DFT results

1. Ir4ZnB3 (space group Pmmm): DFT (r2SCAN) Re(ε) at 633 nm 5.0, absorptive part ε2 of the complex permittivity for 633 nm light 14